wurtzite AlN, Ca–Zr defect pair (Ca_Al–Zr_Al), charge -1, spin 1/2, about Cs symmetry, nucleus: Al with 4 N at 1.89 to 1.90 Å, 5.29 Å from the atom with the most spin | HSE06 hybrid DFT (remark: the isotropic part lacks core polarization) | isotropic component of the aluminum-27 hyperfine interaction 7.02 MHz | axial part b of the aluminum-27 hyperfine interaction (A∥ = A_iso + 2b) 0.40 MHz
θ-Al2O3 (space group C2/m), H–H defect pair (H_i–H_i), charge -1, spin 1/2, about C1 symmetry, nucleus: Al with 4 O at 1.76 to 1.83 Å and 1 H at 2.00 Å, 2.0 Å from the atom with the most spin | DD-PBE0 on HSE06 geometries (remark: this charge is never the stable one; the isotropic part lacks core polarization) | isotropic component of the aluminum-27 hyperfine interaction 9.09 MHz | axial part b of the aluminum-27 hyperfine interaction (A∥ = A_iso + 2b) 7.67 MHz